DFT results

DFT-PBEsol gives the band of the bend of OH bonded to B and Hf (mixed with the bend of OH bonded to Hf and Si; the lower in wavenumber of 2 such; one mode per cell) at the reacting site after the step B-O-H* + HfCl4 → B-O-HfCl3* + HCl (earlier: BCl3 binds at O-H and loses Cl as HCl, then H2O replaces the grafted group's Cl with OH, releasing HCl (twice)) on OH-terminated α-cristobalite SiO2(101) with 4.9 single Si-OH groups per nm² (slab model with a cell area of 1.6 nm²) (remark: not checked against measurements; the product may have lower forms; rough, from few k-points) an IR intensity per cell summed over both in-plane directions of 55 km/mol.